Simulation summary

Calculations on Mo$_{5}$Nb$_{2}$ (space group C2/m, No. 12) ((001)-plane biaxial strain: -1.5%) with DFT (PBEsol) yield a calculated band gap E$_{g}$ of 0.00 eV.

Calculations on V$_{2}$NbGe$_{6}$ (space group C222, No. 21) ((010)-plane biaxial strain: -2.25%) with PBEsol+DMFT yield a calculated band gap E$_{g}$ of 0.00 eV.

Calculations on Al$_{3}$AgAu$_{2}$Ca$_{3}$ (space group P$\bar{6}$2m, No. 189) (same cell size and shape as Ca$_{3}$Au$_{2}$AgIn$_{3}$) with DFT (PBEsol) yield a calculated band gap E$_{g}$ of 0.00 eV.

With DFT-LDA, we obtain for Hf$_{2}$O (space group P$\bar{3}$m1, No. 164) a calculated band gap E$_{g}$ of 0.00 eV.

With HSE06 hybrid DFT, we obtain for MnI3 (space group P63/mcm) a calculated band gap E$_{g}$ of 0.00 eV.

Calculations on ScSiSe3 (space group P-31m) with HSE06+D3 yield a calculated band gap E$_{g}$ of 2.01 eV.

With DFT (PBEsol), we obtain for Al3AuO6 (space group P-1) a calculated band gap E$_{g}$ of 1.66 eV.

With optB88-vdW, we obtain for Ag3Zn2F7 (space group I4/mmm) (at 8 GPa) a calculated band gap E$_{g}$ of 1.22 eV.